Computed values

amorphous Ga-Zn-O with Ga:Zn = 1:2, Zn atom (bonded to 4 O; 3.87 Å from the defect) at an O vacancy (charge +2; the missing O was bonded to 1 Ga and 2 Zn; nearest metals Zn at 1.8 Å, Ga at 1.9 Å, Zn at 2.2 Å, Ga at 3.1 Å and Zn at 3.4 Å)
functional: DFT-r2SCAN
remark: not checked against measurements; a learned potential made the glass; includes a lasting rearrangement of the glass; without the cell's charged background, about 0.2 eV higher per unit of positive charge; with the core hole its sign may differ
initial-state Zn 1s core-level binding energy shift relative to the Zn average in the defect-free film: 0.14 eV
initial-state Zn 1s core-level binding energy shift relative to the same atom in the defect-free structure: 0.06 eV